DFT results

## Al2CTe (space group Pna21)
DFT (r2SCAN) results
hydrostatic piezoelectric charge coefficient: 0.2 pC/N
algebraically smallest principal piezoelectric strain constant under a polar-axis field: -1.0 pC/N
largest shear piezoelectric strain constant: 2.2 pC/N
maximum thickness-shear electromechanical coupling coefficient k²: 0.0 %

## KLaSn3Se5 (0001) (space group R3m)
DFT (r2SCAN) results
remark: may be polar
specific surface energy: 0.3 J m-2

## Zn2HfMo4N8 (space group P2/m)
DFT (r2SCAN) results
rigidity modulus: 141 GPa
tensile modulus: 360 GPa

## NaBiSb (space group P-6m2)
r2SCAN+rVV10 results
E_form: -0.2 eV per atom

## Ge4Mo3N9 (space group Pm)
r2SCAN, for the best-conducting or the mean polarisation results
remark: above a zero of ε1 at 0.79 eV that is too damped to count
energy ħω_pl of the lowest plasma resonance (highest-conductivity or mean polarisation): 10.59 eV

## ZnSn3O7 (space group Pmn21)
DFT (r2SCAN) results
E_form: -1.8 eV per atom

## V2Mo3 (space group R-3m), (01-12) surface
DFT (r2SCAN) results
specific surface energy: 3.3 J m-2

## SnGeO4 (space group Cmmm), no spin
r2SCAN+U results
density: 6.62 g/cm3

## HgZn7Se4S4 (space group P-42m)
DFT (r2SCAN) results
density: 5.24 g/cm3
energy above the convex hull of competing phases: 23 meV atom⁻¹
cohesive energy: 2.86 eV per atom

## Mg2MnCu3Bi3 (space group Imm2)
DFT (r2SCAN) results
rigidity modulus: 33 GPa
tensile modulus: 85 GPa

## PbBi4Ta2O11Te (space group P2/c)
hybrid DFT (HSE06) results
calculated band gap: 0.9 eV

## WOF4 (space group I4)
r2SCAN+rVV10 results
density: 5.80 g/cm3
energy above the convex hull of competing phases: -19 meV atom⁻¹
cohesive energy: 5.28 eV per atom
observed: WOF4 (monoclinic, C2/m): density = 5.07 g/cm³

## Ga6N5 (0001) (space group P3m1)
DFT (r2SCAN) results
specific surface energy: 1.0 J m-2

## ScIn5O8 (11-23) (space group R-3m)
r2SCAN+rVV10 results
remark: may be polar
specific surface energy: 1.0 J m-2

## Hg2As3P (space group Pm)
DFT (r2SCAN) results
total magnetic moment per atom: 0.0 μ_B/atom

## Li3LaTi2Nb2O12 (space group R3)
hybrid DFT (HSE06) results
calculated band gap: 4.1 eV